According to ωB97X-D3(BJ), gaseous In(dmae) (name: (2-dimethylaminoethoxo)indium) has a distance between the indium and oxygen atoms of 2.070 angstrom, a distance between the indium and nitrogen atoms of 2.531 angstrom and a N–In–O valence angle of 75 °.
According to one-shot HSE06 on r2SCAN+rVV10 orbitals and geometries, an isolated slab with 8 metal-atom layers built from bulk P42/nmc Hf$_{0.5}$Zr$_{0.5}$O$_2$ in the (101) orientation (indexing cell 3.6 × 3.6 × 5.2 Å, alternate-plane Hf/Zr order, substitution per face: 4 × (2 F for one O) per 45 Å²) (remark: not checked against measurements; the film left that phase as it relaxed, and what it became depends on the search; the k-mesh can miss a band edge) has an ionisation potential referenced to the higher of the two faces' vacuum levels of 9.39 eV, an ionization energy of the surface with the lower vacuum level of 9.04 eV, an E$_{vac}$ − E$_{CBM}$ at the surface with the higher vacuum level of 4.28 eV, an electron affinity (E$_{vac}$ − E$_C$), lower-E$_{vac}$ surface of 3.93 eV and a theoretical band gap (counting any surface states) of 5.11 eV.